DFT results

We ran PBEsol on KTl2TaO4 [#8] (biaxially strained by -1% in the (001) plane) (remark: without LO-TO splitting) and found that its top zone-centre optical mode is 836 cm-1.
When Ta2Si [#164] (biaxially strained by -3% in the (10-10) plane) is calculated with rVV10 (remark: without LO-TO splitting), the top zone-centre optical mode is 424 cm-1.